Simulation summary

| crystal | case | method | remark | log10 k for the surface reaction of the adsorbed reactant (k in s⁻¹, 300 °C) | log10 k for the surface reaction of the adsorbed reactant (k in s⁻¹, 400 °C) |
|---|---|---|---|---|---|
| α-cristobalite SiO2(101) with 4.9 single silanols per nm² | reaction Sn-O-H* + InMe3 → Sn-O-InMe2* + CH4 (next cycle's ligand exchange; following O-H* + SnCl4 → O-SnCl3* + HCl and then O-SnCl3* + H2O → O-SnCl2(OH)* + HCl and then O-SnCl2(OH)* + H2O → O-SnCl(OH)2* + HCl and then O-SnCl(OH)2* + H2O → O-Sn(OH)3* + HCl; the grafted Sn is bonded to one O and one OH of the surface), 1.63 nm² cell | transition-state theory on HSE06-D3(BJ)//r2SCAN+rVV10 | r2SCAN+rVV10 missed its lab check on barriers; other bonds change too; the starting surface has a lower form | 6.9 | 7.6 |